{"formula": "C9H12N2O3S", "sg": "P-1, no. 2", "xc": "r²SCAN+rVV10", "carbon 2p occupation number per atom": 2.7, "barycentre of the filled part of the C 2p band referenced to the valence band edge Ev [eV]": -5.29, "hydrogen 1s occupation number per atom": 0.6, "barycentre of the filled part of the H 1s band referenced to the valence band edge Ev [eV]": -5.81, "oxygen 2p occupation number per atom": 4.6, "barycentre of the filled part of the O 2p band referenced to the valence band edge Ev [eV]": -3.84}
{"formula": "Eu2OI2", "sg": "Ibam, no. 72", "xc": "r²SCAN+rVV10", "europium 5d occupation number per atom": 1.0, "centroid of the occupied Eu 5d PDOS (EF = 0) [eV]": -4.92, "europium 4f occupation number per atom": 6.9, "centroid of the occupied Eu 4f PDOS (EF = 0) [eV]": -0.29, "oxygen 2p occupation number per atom": 4.8, "centroid of the occupied O 2p PDOS (EF = 0) [eV]": -4.54}
{"formula": "MnSnTe2", "sg": "R-3m", "xc": "r²SCAN+rVV10", "volume per atom [Å3/atom]": 28.1}
{"formula": "La3CoRh", "sg": "P21/m, no. 11", "xc": "r²SCAN", "bare plasma frequency ωpl [eV]": 2.18, "root-mean-square Fermi velocity [×10⁵ m/s]": 2.57, "product of electrical resistivity ρ and carrier mean free path λ [×10⁻¹⁶ Ω m²]": 28.8, "lowest plasma frequency ωp [eV]": 1.93, "maximum plasma frequency [eV]": 2.54, "best-axis ρλ [×10⁻¹⁶ Ω m²]": 23.1}
{"formula": "LaSc3", "sg": "Imm2, no. 44", "xc": "r²SCAN", "interband ε2 at 0.5 eV": 99, "interband ε2 at 0.75 eV": 65, "interband ε2 at 1 eV": 42, "interband ε2 at 1.25 eV": 35, "interband ε2 at 1.5 eV": 27, "interband ε2 at 2 eV": 22}
{"formula": "Ba4NiRe2O12", "sg": "R-3m", "xc": "HSE", "maximum absolute local magnetic moment on Ni (atomic-sphere integration) [μ_B]": 1.75}
{"formula": "Ag3Rh(PO4)2", "sg": "C2/m", "xc": "r²SCAN", "hole effective mass along [010] [m₀]": 2.0, "effective mass of holes in the a direction [m₀]": 2.1, "hole effective mass perpendicular to the ab plane [m₀]": 41}
{"formula": "Sr2ZnP2", "sg": "Ibam, no. 72", "xc": "r²SCAN+rVV10", "energy separation between the two highest valence bands [eV]": 0.00}